Formula & Space group & Theory & Result \\
\hline
Pu2BiTl3Te6 & C2/m, #12 & r2SCAN+rVV10 & centroid of the occupied Te 5p PDOS (E_VBM = 0) -2.11 eV \\
manganese thiogallate & P-42m, #111 & r²SCAN & centroid of the occupied S 3p PDOS (E_VBM = 0) -2.89 eV \\
Cu2TeS3 & Cc, #9 & r²SCAN & centroid of the occupied S 3p PDOS (E_VBM = 0) -3.97 eV \\
GaAg9S6 & P1, #1 & r²SCAN & centroid of the occupied S 3p PDOS (E_VBM = 0) -3.06 eV \\